Compound, Symmetry, Case, Theory, Result, measured
NbN, No. 225, at p = 12 GPa, PBE, lattice constant a 4.366 Å; density 8.535 g/cm³; mean distance to the nearest neighbour 2.183 Å; shortest distance from N to its first shell of neighbours 2.183 Å; longest distance from N to its first shell of neighbours 2.183 Å; change in volume -3.531 %, "NbN (cubic, Fm-3m) at ambient pressure: density 8360 kg/m³; NbN (fcc, Fm-3m) at ambient pressure: a = 4.388 Å"
In5GaN6, No. 25, (001) in-plane biaxial strain of +4.5%, PBE, lattice constant a 3.661 Å; lattice constant b 11.03 Å; lattice constant c 4.665 Å; density 6.414 g/cm³; mean distance to the nearest neighbour 2.135 Å; shortest distance from N to its first shell of neighbours 1.996 Å, -
TaVO5, No. 11, (001) in-plane biaxial strain of +3.6%, PBE+D3(BJ), lattice constant a 6.709 Å; lattice constant b 3.889 Å; lattice constant c 6.788 Å; density 5.849 g/cm³; mean distance to the nearest neighbour 1.807 Å; shortest distance from O to its first shell of neighbours 1.586 Å, -
CaErMn2O5, No. 26, -, PBE+U, lattice constant a 3.861 Å; lattice constant b 7.896 Å; lattice constant c 7.769 Å, -
Co3TeF12, I4/mmm, -, PBE+U, lattice constant a 7.988 Å; lattice constant c 8.020 Å, -
RbAuBr3, No. 12, -, PBE, lattice constant a 12.93 Å; lattice constant b 7.494 Å; lattice constant c 8.497 Å; density 4.745 g/cm³; mean distance to the nearest neighbour 2.700 Å; β of the conventional cell 117.4 °, -
MgSn3O4, No. 99, -, rev-vdW-DF2, lattice constant a 3.870 Å; lattice constant c 9.576 Å; density 5.147 g/cm³; mean distance to the nearest neighbour 2.147 Å, -
antifluorite Mg2Pb, -, -, PBEsol, lattice constant a 6.829 Å; density 5.335 g/cm³; mean distance to the nearest neighbour 2.957 Å; shortest distance from Mg to its first shell of neighbours 2.957 Å; longest distance from Mg to its first shell of neighbours 2.957 Å, "a = 6.836 Å (antifluorite, 298 K), density 5.1 g/cm³ (antifluorite)"